Simulation summary

Within PBEsol, the (010) surface of CoCu3 (C2/m) (7.4 Å film) is found to have an average DOS within approximately ±0.2 eV of the Fermi level of 0.852 states/eV per atom, a near-E_F spin polarization of -57.04 % and a max. atomic spin moment m_s of 1.688 μB. monoclinic SnSrSe3 (C2) was studied in PBEsol, where its unit-cell edge length a equals 5.467 angstrom, its cell length b equals 10.10 angstrom, its lattice parameter c equals 5.548 angstrom, its calculated density equals 4.807 g/cm3, its avg. NN distance r_NN equals 2.819 angstrom and its average distance d_avg from Sr to the 7 nearest atoms equals 3.208 angstrom.